Simulation summary

Q: What does PBEsol ΔSCF on r2SCAN+rVV10 geometries give for a surface Hf atom (bonded to 5 O, and to F of the adsorbate; 1.2 Å below the adsorbate-free surface's top heavy atom) beside reacted ClF3 (split into ClF (on O) and 2 × F (on Hf)) on bare m-HfO2(-111) surface (coverage = 0.76/nm2) (remark: its lab check passed, but had no case like this; other products may be lower; less sure for a transition metal in a compound)?
A: The core-level Hf 4f7/2 binding-energy shift (relative to the substrate's own line) is 0.35 eV.